At the HISS level, Ca6Ga2O (space group Fm-3m, cubic) shows a density of states within about 0.2 eV of the Fermi energy of 0.859 states/eV per atom, an elastic modulus C11 of 10.38 GPa, an elastic modulus C12 of 50.17 GPa and an elastic modulus C44 of 38.64 GPa.

At the PBEsol+DMFT level, CuFeS2 (space group I-4) (+4.5% uniaxial strain along [001], other dimensions held) shows a largest lasting magnetic moment of any d shell in the paramagnetic regime of 2.665 Bohr magnetons and a maximum instantaneous local moment of a d shell of 2.938 Bohr magnetons.

According to HSE06+D3, C6H3F3 (space group C2/c) (at 2 GPa) has a calculated minimum vertical band gap of 5.590 eV and an orientationally averaged effective hole mass (harmonic average) of 3.123 m0.

At the GGA-PBEsol level, Zn2Hg2STe3 (space group P3m1, trigonal) shows a modulus of rigidity (Hill average) of 17.15 GPa, an E_VRH of 46.06 GPa, an elastic modulus C11 of 71.58 GPa, an elastic modulus C12 of 38.51 GPa, an elastic modulus C13 of 31.59 GPa and an elastic modulus C33 of 94.49 GPa.

At the GGA-PBEsol level, MgPb3Sn2Se6 (space group P3m1, trigonal) shows a volume of 26 Å^3/atom.

At the r2SCAN+D3(BJ)-ATM+SOC level, Y2NbCu6 (space group P6/mmm, hexagonal) shows a density of states within about 0.2 eV of the Fermi energy of 0.615 states/eV per atom.

At the r²SCAN level, zinc aluminate spinel (space group Fd-3m, cubic) (uniaxial strain ∥ [110]: +0.5%) shows an electron effective mass of 0.37 m0.

At the r²SCAN level, SrCaMg4Al4N8 (space group P1, triclinic) (ε_biax = +1.5% in the (001) plane) shows an elastic strain energy of 4.520 meV per atom and an average in-plane normal stress (+ tensile, − compressive) of 4.076 GPa.

According to PBEsol+DMFT, Ru5Rh3 (space group Im-3m, cubic) (same cell size and shape as Ru5Co3) has a largest lasting magnetic moment of any d shell in the paramagnetic regime of 0.515 Bohr magnetons, a maximum instantaneous local moment of a d shell of 1.664 Bohr magnetons and a quasiparticle mass enhancement of 1.434.

At the PET-OMat-S (machine-learned potential) level, Cr3Fe (space group P6_3/mmc, hexagonal) shows a lowest zone-centre optic mode frequency (negative when imaginary) of -125.8 cm⁻¹.

At the SevenNet-l3i5+D3(BJ) (machine-learned potential) level, MgHg4Zn2Te7 (space group Imm2, orthorhombic) shows a volume of 33 Å^3/atom.

According to MACE-MPA-0 (machine-learned potential), V3NiN (space group Pm-3m, cubic) has a K0 of 231 GPa.

At the PBEsol+DMFT level, Fe2CoB2 (space group Immm, orthorhombic) (P = 5 GPa) shows a largest lasting magnetic moment of any d shell in the paramagnetic regime of 0.849 Bohr magnetons, a maximum instantaneous local moment of a d shell of 1.915 Bohr magnetons and a quasiparticle mass enhancement of 1.993.

According to GGA-PBEsol, Co5Pd (space group P4/mmm) (+1.5% biaxial strain in the (110) plane) (remark: doubtful) has an elastic strain energy of 4.062 meV per atom.

According to optB88-vdW, Cu2GeS3 (space group Imm2) (+4.5% biaxial strain in the (100) plane) has a density of states within about 0.2 eV of the Fermi energy of 0.066 states/eV per atom.

At the r2SCAN+SOC level, YMn2Sn2 (space group I4/mmm) (remark: not the ground state) shows a density of states within about 0.2 eV of the Fermi energy of 0.383 states/eV per atom, a largest atomic spin magnetic moment of 3.958 Bohr magnetons and a maximum absolute m_orb over all atomic sites of 0.011 Bohr magnetons.

At the GGA-PBEsol level, Tl5Br4I (space group C2/m, monoclinic) (remark: doubtful) shows an orientationally averaged effective hole mass (harmonic average) of 0.343 m0.

According to Stillinger-Weber (force field), Hg2Cd3Se4Te (space group Imm2) (+1% biaxial strain in the (100) plane) has a volume of 29 Å^3/atom.

According to MACE-MPA-0 (machine-learned potential), Ba2Sb2O7 (space group C2/m, monoclinic) has a volume of 21 Å^3/atom.

At the GGA-PBEsol level, MoTa2Nb4 (space group C2/m, monoclinic) shows a density of states within about 0.2 eV of the Fermi energy of 1.136 states/eV per atom.

At the HSE level, CaSiBr6 (space group R-3, rhombohedral) shows a calculated bandgap energy of 3.3 eV.

According to SevenNet-0 (machine-learned potential), Nb2Cr3 (space group I4/mmm, tetragonal) has a volume of 14 Å^3/atom.

At the HLE17 level, In3GaAl4SbAs7 (space group Pm, monoclinic) (ε_biax = +1.2% in the (100) plane) shows a calculated bandgap energy of 0.2 eV.

According to PET-OMat-S+D3(BJ) (machine-learned potential), AlGaTeSSe (space group Pc, monoclinic) (shear strain of +3.38% between the [100] and [010] directions) has an elastic strain energy of 2.350 meV per atom and a tangential stress of 0.804 GPa.